Simulation summary

crystal; case; theory; remark; isotropic ¹⁴N hyperfine coupling a [MHz]; axial ¹⁴N hyperfine coupling b (A∥ = a + 2b) [MHz]
beta-Si3N4; silicon–hydrogen defect pair (Si(N)–H(i)), charge +1, spin 1/2, on the N site with 3 Si at a mean 1.74 Å, about Cs symmetry, nucleus: N with 3 Si at 1.72 to 1.75 Å, 2.9 Å from the atom with the most spin, mean of 2 alike; r2SCAN on HSE06 geometries; "this charge is never the stable one; in a test radical the isotropic part was over 25% off the all-electron value"; 7.88; 1.45